DFT results

Q: What does DFT (PBE) give for monoclinic Ga2AlAs2Sb in No. 8?
A: The hole mass (harmonic mean over directions) is 0.072 m_e.

Task: estimate the LDA+U result for TiGe2O6 in C2 (remark: doubtful).
Answer: hole mass (harmonic mean over directions) 3.735 m_e

Task: estimate the GLLB-SC result for SnSi5 in Imm2.
Answer: hole mass (harmonic mean over directions) 0.211 m_e

Q: What does DFT (PBE) give for Sc3Al2GaN6 in C2/m?
A: The hole mass (harmonic mean over directions) is 0.535 m_e, the shear modulus (Hill average) is 128.1 GPa, the Young's modulus (Hill average) is 320.1 GPa, the highest zone-centre vibration of the computed cell is 653.3 cm⁻¹, the energy of mixing from ScGaN2 and ScAlN2 in the R-3m structure is 4.632 meV/atom and the Poisson's ratio (Hill average) is 0.250.

Task: estimate the PW91 result for CsPbBrCl2 in P4/mmm.
Answer: hole mass (harmonic mean over directions) 0.187 m_e

Q: What does DFT (PBEsol) give for tetragonal ordered ThSi0.5Ge0.5O4 in No. 119?
A: The hole mass (harmonic mean over directions) is 1.377 m_e, the shear modulus (Hill average) is 56.29 GPa, the Young's modulus (Hill average) is 152.1 GPa, the highest zone-centre vibration of the computed cell is 875.2 cm⁻¹, the energy of mixing from ThSiO4 and ThGeO4 in the I41/amd structure is 4.754 meV/atom and the Poisson's ratio (Hill average) is 0.351.

Q: What does DFT (LDA) give for orthorhombic silicon diphosphide in No. 55?
A: The hole mass (harmonic mean over directions) is 0.645 m_e.

Task: estimate the r2SCAN+D3(BJ) result for a two-dimensional crystal of monoclinic ordered W0.5Mo0.5SSe in No. 8 (2L).
Answer: hole mass (harmonic mean over directions) 1.267 m_e

Q: What does rev-vdW-DF2 give for monoclinic GeBiSbTe4 in No. 11?
A: The hole mass (harmonic mean over directions) is 0.067 m_e.

Q: What does r2SCAN+D3(BJ) give for monoclinic In2Ga4Se3S3 in No. 8?
A: The hole mass (harmonic mean over directions) is 0.375 m_e.

Q: What does rev-vdW-DF2 give for orthorhombic ordered W0.5Mo0.5Se0.5Te1.5 in No. 44 (remark: doubtful)?
A: The hole mass (harmonic mean over directions) is 0.590 m_e.

Q: What does DFT (LDA) give for monoclinic H2YGaO4 in No. 6 (remark: doubtful)?
A: The hole mass (harmonic mean over directions) is 1.626 m_e.